hexagonal Ta₂AlC in P6₃/mmc, interstitial nickel diffusion by r²SCAN -> magnetic moment of Ni (in the lowest state) 0 μB, relaxation volume (in the lowest state) 6.9 Å³, shortest Ni-Al distance (in the lowest state) 2.18 Å, shortest Ni-Ta distance (in the lowest state) 2.80 Å